First-principles data

r²SCAN gives potassium incorporated on the strontium sublattice (KSr) (12-fold site) in Sr3Pt4Ge2 (C2/m, no. 12) (1/9 substitution) a mean density of states in a window of roughly ±0.4 eV centred on E_F of 0.408 states/eV per atom. WC gives gallium incorporated on the germanium sublattice (GaGe) in Nb2BGe (P63/mmc, no. 194) (1/8 substitution) a mean density of states in a window of roughly ±0.4 eV centred on E_F of 0.450 states/eV per atom. BEEF-vdW gives Mn12Co12WGe11 (P-62m, no. 189) a mean density of states in a window of roughly ±0.4 eV centred on E_F of 0.820 states/eV per atom, a spin polarization P close to the Fermi level of -13.78 % and a highest spin magnetic moment among all atomic sites of 2.654 μB. r²SCAN predicts that silicon incorporated on the tin sublattice (SiSn) (site 1 of 3) in MgMn6Sn6 (P6/mmm, no. 191) (Si doping level: 16.7%) has a mean density of states in a window of roughly ±0.4 eV centred on E_F of 0.486 states/eV per atom, a spin polarization P close to the Fermi level of -15.02 % and a highest spin magnetic moment among all atomic sites of 2.662 μB. OFR2 predicts that L12 CrNi3 (Pm-3m) has a mean density of states in a window of roughly ±0.4 eV centred on E_F of 1.213 states/eV per atom, a spin polarization P close to the Fermi level of 58.28 % and a highest spin magnetic moment among all atomic sites of 2.329 μB. LDA predicts that a neutral vacancy on the arsenic sublattice (VAs) (site 2 of 2) in In2Al2NAs3 (Amm2, no. 38) (32-atom supercell) has a mean density of states in a window of roughly ±0.4 eV centred on E_F of 0.122 states/eV per atom. LDA gives a neutral Pt-on-Se antisite (site 3 of 4) in TiSnPt2Se8 (C2/m) (24-atom cell) a mean density of states in a window of roughly ±0.4 eV centred on E_F of 0.364 states/eV per atom. r²SCAN gives aluminum incorporated on the niobium sublattice (AlNb) in L12 NbRu3 (1/8 substitution) a mean density of states in a window of roughly ±0.4 eV centred on E_F of 1.075 states/eV per atom.